Computed values

Crystal; Symmetry; System; Method; Result
Cd2 Mg1 S6 Zn3; P3m1; selenium at the sulfur position (Se_{S}) (site 3 of 6), substitution level 1/24; r²SCAN; "calculated maximum bandgap in the neighbourhood of the Fermi energy 1.805 eV; calculated energy separation between the highest filled and lowest empty states 1.805 eV"
HfS2; R-3m; sheet, 1 layer; LDA; ionization potential (IP) 6.39 eV